At the rVV10 level, rock-salt mercury sulfide shows a N(E) within ~0.2 eV of E<sub>F</sub> of 0.514 states/eV per atom and a ⟨v<sub>F</sub>⟩ of 5.195 10⁵ m/s.
At the HSEsol level, AlMg<sub>3</sub>Sc<sub>3</sub>Zn<sub>2</sub> [P-62m] (remark: doubtful) shows a N(E) within ~0.2 eV of E<sub>F</sub> of 0.515 states/eV per atom.
According to DFT (PBEsol), BaCuSiZn [R3m] has a N(E) within ~0.2 eV of E<sub>F</sub> of 0.595 states/eV per atom, a ⟨v<sub>F</sub>⟩ of 4.270 10⁵ m/s, a modulus of rigidity (Hill average) of 29.79 GPa, an E<sub>Hill</sub> of 76.34 GPa, an elastic stiffness constant C<sub>11</sub> of 127.3 GPa and an elastic stiffness constant C<sub>12</sub> of 46.30 GPa.
At the mBEEF level, CoCu2In2 [P3m1] (at 16 GPa) shows a N(E) within ~0.2 eV of E<sub>F</sub> of 0.375 states/eV per atom, a spin polarization around the Fermi energy of -29.30 % and a largest single-site spin moment (m<sub>max</sub>) of 1.348 μ_B.
At the mBEEF level, Fe<sub>4</sub>Pd<sub>5</sub> [I4/mmm] shows a N(E) within ~0.2 eV of E<sub>F</sub> of 0.861 states/eV per atom, a spin polarization around the Fermi energy of -69.10 % and a largest single-site spin moment (m<sub>max</sub>) of 3.250 μ_B.
At the DFT (PBEsol) level, Ba2IrPdO6 [Fm-3m] (on the lattice of Ba2IrNiO6) shows a N(E) within ~0.2 eV of E<sub>F</sub> of 0.601 states/eV per atom, a spin polarization around the Fermi energy of -45.38 % and a largest single-site spin moment (m<sub>max</sub>) of 1.103 μ_B.
According to HSE06 hybrid DFT, A15 IrMo<sub>3</sub> (P = 7.5 GPa) has a N(E) within ~0.2 eV of E<sub>F</sub> of 0.797 states/eV per atom.
At the SCAN level, AlGa<sub>2</sub>PSb<sub>2</sub> [P3m1] (biaxially strained by +1% in the (10-10) plane) shows a N(E) within ~0.2 eV of E<sub>F</sub> of 0.035 states/eV per atom.
At the SCAN level, C<sub>2</sub>HfN<sub>2</sub>V<sub>3</sub> [P3m1] (in the HfTa<sub>3</sub>C<sub>2</sub>N<sub>2</sub> lattice) shows a N(E) within ~0.2 eV of E<sub>F</sub> of 0.472 states/eV per atom, a spin polarization around the Fermi energy of 34.62 % and a largest single-site spin moment (m<sub>max</sub>) of 1.308 μ_B.
At the DFT (PBEsol) level, Nb4W [I4/m] shows a N(E) within ~0.2 eV of E<sub>F</sub> of 1.123 states/eV per atom.
According to optB86b-vdW, Ti2NbAl3 [Cmmm] (remark: doubtful: the average over energy may be far from the value at the Fermi level itself, and can even change the other way) has a N(E) within ~0.2 eV of E<sub>F</sub> of 0.699 states/eV per atom.
At the r2SCAN meta-GGA level, TiRhAl2 [I4/mmm] (at 4.5 GPa) shows a N(E) within ~0.2 eV of E<sub>F</sub> of 0.720 states/eV per atom, a ⟨v<sub>F</sub>⟩ of 2.569 10⁵ m/s, a spin polarization around the Fermi energy of 80.78 % and a largest single-site spin moment (m<sub>max</sub>) of 1.021 μ_B.